DFT results

Within HSE06, an O vacancy with added N near the interface of SiO2 on Si3N4 (0.2 Å into the amorphous Si3N4 from interface 1) (remark: one site in one model; shallow levels aren't counted) is found to have a stable charge state at the a-Si3N4 VBM of 0.00 e and an equilibrium charge state at EF = EC in a-Si3N4 of -1 e.